According to r2SCAN+rVV10 with HSE06 band edges, the Cr(110)/LiAlO₂(100) interface has an n-type SBH of 2.33 eV.

According to r²SCAN, the amorphous Ho₀.₈Ta₀.₂O₁.₇/GaN interface (remark: a learned potential made the glass) has a density of the dielectric of 8.463 g/cm³ and an ion-clamped dielectric constant of the insulator of 3.888.

At the r²SCAN level, crystalline RhTa/amorphous Al₂O₃ (remark: a learned potential made the glass; this method failed its lab check) shows an effective work function of the metal on the dielectric of 4.276 eV.

According to r2SCAN+rVV10, monolayer MoS2 on PdBi2 has a rigid work of separation of 0.375 J m⁻², an interfacial spacing of 3.395 Å, a work function Φ of the contact of 3.806 eV and a ΔE_vac on adding the sheet of 0.672 eV.

According to r2SCAN+rVV10, a cation-ordered rock-salt Li₃NbO₄(100)/zinc-blende BN(100) stack has a work of separation of 1.92 J m⁻², a d_min (film–substrate) of 1.39 Å and an interfacial dipole of -1.89 eV.

According to r2SCAN+rVV10, a Fe2P-type Pd₂Si(112̄1)/cubic SrPd₂(111) stack has a work of separation of 2.41 J m⁻², a d_min (film–substrate) of 2.29 Å and a Φ(Pd₂Si) − Φ(SrPd₂) of 2.19 eV.

According to r2SCAN+rVV10, Pnma IrSi(010) on P63mc AlN(0001)A (remark: this method failed a lab check: work of separation) has a work of separation of 3.14 J m⁻².

According to r2SCAN+rVV10, a rhombohedral MgAl₂Se₄(0001)/orthorhombic KAuO₂(011) stack has a work of separation of 0.29 J m⁻², a d_min (film–substrate) of 3.35 Å and an interfacial dipole of 0.04 eV.

According to r2SCAN+rVV10, P-6m2 InSe(0001) on R3m MoS2(0001) has a work of separation of 0.24 J m⁻², a d_min (film–substrate) of 3.47 Å and an interfacial dipole of 0.05 eV.

According to r2SCAN+rVV10 with HSE06 band edges, the rhombohedral MgCN₂(011̄2)/rhombohedral NiTiO₃(101̄1) heterointerface has a VBO (MgCN₂ relative to NiTiO₃) of 0.19 eV and a CBO (MgCN₂ relative to NiTiO₃) of 1.05 eV.

At the r2SCAN+rVV10 level, an ilmenite-type CaSnO₃(011̄2)/monoclinic Al₂O₃(100) stack shows a work of separation of 1.56 J m⁻², a d_min (film–substrate) of 1.89 Å and an interfacial dipole of -1.37 eV.

According to r2SCAN+rVV10 with HSE06 band edges, I41/amd TaBO4(110) on P63mc BeO(10-10) has a VBO (TaBO₄ relative to BeO) of -2.15 eV and a CBO (TaBO₄ relative to BeO) of -6.45 eV.

At the r²SCAN level, RhGa/SiGe(110) shows an interfacial energy of 0.43 J m⁻².

According to r2SCAN+rVV10, a 3C-Ag(100)/cubic SrTiO₃(100) stack (remark: this method failed a lab check: work of separation) has a work of separation of 1.06 J m⁻².

At the r2SCAN with HSE06 band edges level, NbIr/3C-SiC(001) (remark: this method failed its lab check) shows an n-type SBH of 0.76 eV and a p-type SBH of 1.46 eV.

According to r2SCAN+rVV10 with HSE06 band edges, Pt3Sn(111) on ZrO2(101) (tetragonal zirconia structure) has an n-type SBH of 2.19 eV.